Pu2BiSb [P4/mmm] / DFT-LDA / density of states within about 0.4 eV of the Fermi energy: 3.799 states/eV per atom / spin polarization near the Fermi level: 93.96 % / max. atomic spin moment ms: 4.835 μB / mixing energy relative to PuBi and PuSb in the Fm3̄m structure: 6.654 meV/atom
Mg1 Pd4 Ti2 Zn1 [R3̄m] / HSE06 hybrid DFT / density of states within about 0.4 eV of the Fermi energy: 0.597 states/eV per atom
MgCu2O3 [Pmmn] / MN15-L / density of states within about 0.4 eV of the Fermi energy: 0.336 states/eV per atom
Al4 Cu1 Pd1 Y2 [Amm2], Ga dopant on an Al site (12-fold site), 1 in 16 / r2SCAN+SOC / density of states within about 0.4 eV of the Fermi energy: 0.304 states/eV per atom
Ge2 Ti3 Zr1 [Fmm2] / rev-vdW-DF2 / density of states within about 0.4 eV of the Fermi energy: 0.990 states/eV per atom
Au3 Si2 Sr1 [P1̄], Sn dopant on a Si site (6-fold site), 1 in 8 / r2SCAN meta-GGA / density of states within about 0.4 eV of the Fermi energy: 0.345 states/eV per atom
Cu3 Pt2 [C2/m], neutral interstitial C atom, 30-atom cell / GGA-PBEsol / density of states within about 0.4 eV of the Fermi energy: 0.555 states/eV per atom
Pt7 Sc1 [Fm3̄m], neutral interstitial O atom, 32-atom cell / HSE06 hybrid DFT / density of states within about 0.4 eV of the Fermi energy: 0.671 states/eV per atom